We ran finite-field PBEsol on those unreacted O-H bonds that were held in place (3 per cell) around the step O-H* + HfCl4 → O-HfCl3* + HCl on hydroxylated α-cristobalite SiO2(101) (single silanols, 4.9 OH/nm²) (in-plane cell area of 1.6 nm²) (remark: not checked against measurements; each bond is taken as a local mode) and found that its summed infrared intensity of their stretches (before the step, field normal to the surface) is 23 km/mol.
When those unreacted O-H bonds that were held in place (3 per cell) around the step O-MoO2Cl* + H2O → O-MoO2(OH)* + HCl (earlier: MoO2Cl2 binds at O-H and loses Cl as HCl) on amorphous InGaZnO4 with 6.9 OH per nm² (1.2 nm² cell) is calculated with finite-field PBEsol (remark: not checked against measurements; one small patch, and a learned potential made the glass; each bond is taken as a local mode), the summed infrared intensity of their stretches (before the step, field normal to the surface) is 50 km/mol.